DFT results

α-cristobalite SiO₂(101) with 4.9 single Si-OH groups per nm², reaction O-Zr(NMe2)3* + H → O-Zr(NMe2)2(NMeCH2)* + H2 (hydrogen abstraction by a radical; following O-H* + Zr(NMe2)4 → O-Zr(NMe2)3* + HNMe2; the grafted Zr is bonded to one O and one OH of the surface), A = 1.63 nm² per surface cell by r2SCAN+rVV10 (remark: not checked against measurements; no saddle was found) -> activation barrier (from the start of the path) 0.00 eV, overall barrier (largest rise from any state to a later one, desorption included) 0.10 eV
Si(100)-(2×1), with one F on each dimer atom, etch step (*Si)2GeF2 + HF(g) → (*Si)GeF3 + *SiH (HF breaking the Ge-Si back bond; once the site has reacted with 1 F2; Ge in place of the reacting Si atom), 1.18 nm² cell by r2SCAN+rVV10 (remark: this method missed its lab check on barriers) -> activation barrier (from the adsorbed state) 1.73 eV, transition-state energy (relative to the separated reactants) 1.34 eV, reverse barrier 1.65 eV, overall barrier (largest rise from any state to a later one) 1.73 eV